DFT results

InS, two-dimensional (2D) nanosheet by PBE+D3(BJ) => calculated band gap 1.9 eV
YAlO3 [#167] by PBEsol => electron band mass 1.08 m0
Zn3SSe2 [#119] by PBEsol => E_f -0.7 eV/atom
Sc2O3 [#164] by PBE => electron band mass 0.92 m0
MoS2, two-dimensional (2D) nanosheet, bilayer, parallel stacking, S over Mo by PET-MAD-S 1.6+D3(BJ) (machine-learned potential) => binding energy per unit area between the two layers 0.443 J/m^2
Pb4GeCSn2 [P-4m2], 1 + 1 superlattice by LDA => electronic DOS in a window of about ±0.4 eV centered on the Fermi energy 0.275 states/eV per atom
Zr2Ta2C2PN [#123], 1/1 SL by MACE-MPA-0 (machine-learned potential) => modulus of rigidity (Hill average) 127.0 GPa, Hill-averaged Young's modulus 323.5 GPa, stiffness matrix element C11 374.1 GPa, stiffness matrix element C12 214.4 GPa, stiffness matrix element C13 101.0 GPa, stiffness matrix element C33 563.8 GPa
InGaSeTe, sheet, two layers, turned 180°, Te over In by optB88-vdW (remark: doubtful) => ionization potential (IP) 5.9 eV